DFT results

Q: What does DFT (PBE) give for EuCo₂Ni₂B₄ [P4̄, no. 81]?
A: The incompressibility is 191 GPa.

Q: What does DFT (r2SCAN) give for VFeAs₂ [Pmc2₁, no. 26]?
A: The computed band gap Eg is 0.00 eV.

Task: estimate the DFT (r2SCAN) result for TmPdGe₂ [Immm, no. 71] (remark: 4f moments left out).
Answer: magnetic moment per atom 0.00 μ_B/atom

Q: What does r2SCAN+rVV10 give for KLi2EuTe4 [I4mm]?
A: The modulus of elasticity in shear is 18 GPa and the modulus of elasticity in tension is 45 GPa.